First-principles data

## monoclinic As3Ba5I3Ra in #8
DFT-PBEsol results
remark: doubtful
effective mass of electrons: 0.42 mₑ

## rhombohedral AsP3 in #146
MACE-MPA-0 (machine-learned potential) results
volume per atom: 20.4 Å³ per atom

## monoclinic AgCsO2Pd in #12, on the lattice of CsKPdO2
hybrid DFT (HSE06) results
computed bandgap energy: 0.75 eV

## Na6O2S in P-31m
DFT-PBEsol results
theoretical density: 1.847 g/cm³
avg. NN distance rNN: 2.319 angstrom
lattice parameter a: 6.090 angstrom
lattice constant c: 5.655 angstrom
Na–neighbour distance averaged over the 2 closest atoms: 2.261 angstrom